DFT results

At the optB88-vdW//rev-vdW-DF2 level, the reaction Rh(acac)(cod)* → Rh(cyclo[CCH2CH2CHCHCH2CH2CH])(acac)* + H* on Rh(211) (acac: acetylacetonate, cod: 1,5-cyclooctadiene) (remark: this method puts whole depositions too far uphill; an adsorbate's ring lies on the surface, and has nearly left its metal) shows a reaction energy (each species adsorbed separately) of -0.32 eV.